Calculated properties

[r2SCAN] Cu2C5NH4SBr (Pc): formation energy per atom = -0.06 eV/atom
[r2SCAN] V3WMo8 (Immm): stiffness matrix element C11 = 401 GPa, stiffness matrix element C12 = 219 GPa, stiffness matrix element C13 = 157 GPa, stiffness matrix element C22 = 401 GPa, stiffness matrix element C23 = 156 GPa, stiffness matrix element C33 = 467 GPa